Calculated properties

compound & symmetry & case & theory & minimum optical phonon frequency ω$_{min}$ at the Γ point (imaginary modes negative) [cm^-1] \\
\hline
Co7Al & Fm-3m & +1.5% uniaxial strain along [001] & PET-OMat-S (machine-learned potential) & 85.18 \\